r²SCAN+rVV10 with HSE06 band edges run on AgCd2GaSe4 (space group I-42m), Ga vacancy (remark: further charges may be stable) finished: E_ZPL (hole capture, initial charge -1) = 0.79 eV, structural relaxation energy after a defect of charge -1 captures a hole = 0.43 eV, average phonon energy for hole capture in charge state -1 = 4 meV, Huang–Rhys factor S (lower bound, hole capture, q = -1) = 113.9, classical NMP hole-capture barrier (initial charge state -1) = 0.07 eV, luminescence band maximum for radiative capture of a hole by the defect with charge -1 = 0.36 eV
r²SCAN with HSE06 band edges run on clinocervantite (SbO2), S dopant on an O site (S_O), site 8f at 0.19 0.45 0.68 finished: no-phonon line energy for electron trapping by the defect in charge state +1 = 2.51 eV, reorganisation energy λ for electron capture by a centre of charge +1 = 0.64 eV, mean phonon energy ħω for electron capture at q = +1 = 57 meV, lower bound on the Huang–Rhys factor S for electron capture in charge state +1 = 11.3, classical ΔEb for nonradiative electron capture at charge +1 = 1.35 eV, emission maximum assuming radiative electron capture by a center of charge +1 = 1.86 eV
r²SCAN with HSE06 band edges run on Cs2Pd(N3)4 (space group P21/c), missing Cs atom (v_Cs) (remark: further charges may be stable) finished: no-phonon line energy for electron trapping by the defect in charge state 0 = 1.90 eV, reorganisation energy λ for electron capture by a centre of charge 0 = 0.56 eV, mean phonon energy ħω for electron capture at q = 0 = 88 meV, classical ΔEb for nonradiative electron capture at charge 0 = 0.79 eV, emission maximum assuming radiative electron capture by a center of charge 0 = 1.34 eV, PL band width W(300 K) for electron capture by the 0 state = 0.54 eV
r²SCAN with HSE06 band edges run on Zr3O3N2 (space group Cm), Al dopant on a Zr site (Al_Zr), site 2a at 0.72 0 0.87 (remark: further charges may be stable) finished: no-phonon line energy for electron trapping by the defect in charge state 0 = 3.43 eV, reorganisation energy λ for electron capture by a centre of charge 0 = 0.89 eV, mean phonon energy ħω for electron capture at q = 0 = 59 meV, lower bound on the Huang–Rhys factor S for electron capture in charge state 0 = 15.0, classical ΔEb for nonradiative electron capture at charge 0 = 1.81 eV, emission maximum assuming radiative electron capture by a center of charge 0 = 2.54 eV
r²SCAN with HSE06 band edges run on Ga2Al2As2O9 (space group Pbam), As on Ga's site (remark: further charges may be stable) finished: no-phonon line energy for electron trapping by the defect in charge state +2 = 2.78 eV, reorganisation energy λ for electron capture by a centre of charge +2 = 1.52 eV, mean phonon energy ħω for electron capture at q = +2 = 53 meV, lower bound on the Huang–Rhys factor S for electron capture in charge state +2 = 28.9, classical ΔEb for nonradiative electron capture at charge +2 = 0.26 eV, emission maximum assuming radiative electron capture by a center of charge +2 = 1.26 eV
r²SCAN+rVV10 with HSE06 band edges run on Ca2BiF (space group P21/c), Sn on Bi's site (remark: further charges may be stable) finished: no-phonon line energy for electron trapping by the defect in charge state 0 = 0.97 eV, reorganisation energy λ for electron capture by a centre of charge 0 = 0.40 eV, mean phonon energy ħω for electron capture at q = 0 = 26 meV, lower bound on the Huang–Rhys factor S for electron capture in charge state 0 = 15.4, classical ΔEb for nonradiative electron capture at charge 0 = 0.20 eV, emission maximum assuming radiative electron capture by a center of charge 0 = 0.57 eV
r²SCAN with HSE06 band edges run on Ag2InGaO4 (space group P-3m1), In-on-Ag antisite (In_Ag) (remark: further charges may be stable) finished: E_ZPL (hole capture, initial charge +1) = 0.90 eV, structural relaxation energy after a defect of charge +1 captures a hole = 0.37 eV, average phonon energy for hole capture in charge state +1 = 56 meV, Huang–Rhys factor S (lower bound, hole capture, q = +1) = 6.7, classical NMP hole-capture barrier (initial charge state +1) = 0.19 eV, luminescence band maximum for radiative capture of a hole by the defect with charge +1 = 0.53 eV
DD-RSH-CAM run on β-Si3N4 (space group P63/m), interstitial Pt (remark: further charges may be stable) finished: no-phonon line energy for electron trapping by the defect in charge state +1 = 4.26 eV, reorganisation energy λ for electron capture by a centre of charge +1 = 1.39 eV, mean phonon energy ħω for electron capture at q = +1 = 59 meV, classical ΔEb for nonradiative electron capture at charge +1 = 1.49 eV, emission maximum assuming radiative electron capture by a center of charge +1 = 2.88 eV, PL band width W(300 K) for electron capture by the +1 state = 0.75 eV
r²SCAN with HSE06 band edges run on Cu2ZnSiTeS3 (space group Cm), Ni dopant on a Zn site (Ni_Zn) (remark: further charges may be stable) finished: E_ZPL (hole capture, initial charge -1) = 0.98 eV, structural relaxation energy after a defect of charge -1 captures a hole = 0.13 eV, luminescence band maximum for radiative capture of a hole by the defect with charge -1 = 0.85 eV, emission bandwidth at 300 K for hole capture by a center of charge -1 = 0.19 eV
r²SCAN+rVV10 with HSE06 band edges run on Cs3Pr2PmS6 (space group C2/m), Tb dopant on a Pr site (Tb_Pr) finished: no-phonon line energy for electron trapping by the defect in charge state +1 = 2.81 eV, reorganisation energy λ for electron capture by a centre of charge +1 = 0.70 eV, mean phonon energy ħω for electron capture at q = +1 = 23 meV, lower bound on the Huang–Rhys factor S for electron capture in charge state +1 = 30.5, classical ΔEb for nonradiative electron capture at charge +1 = 1.61 eV, emission maximum assuming radiative electron capture by a center of charge +1 = 2.12 eV
r²SCAN with HSE06 band edges run on LiSr2(CN2)Br3 (space group Fd-3m), Sr-on-Li antisite (Sr_Li) (remark: further charges may be stable) finished: E_ZPL (hole capture, initial charge 0) = 4.48 eV, structural relaxation energy after a defect of charge 0 captures a hole = 0.80 eV, average phonon energy for hole capture in charge state 0 = 27 meV, Huang–Rhys factor S (lower bound, hole capture, q = 0) = 30.1, classical NMP hole-capture barrier (initial charge state 0) = 4.25 eV, luminescence band maximum for radiative capture of a hole by the defect with charge 0 = 3.68 eV
r²SCAN+rVV10 with HSE06 band edges run on GaAl4Sb5 (space group Imm2), Sb on Al's site, site 4d at 0 0.4 0.0 finished: E_ZPL (hole capture, initial charge 0) = 0.86 eV, structural relaxation energy after a defect of charge 0 captures a hole = 0.07 eV, luminescence band maximum for radiative capture of a hole by the defect with charge 0 = 0.79 eV, emission bandwidth at 300 K for hole capture by a center of charge 0 = 0.14 eV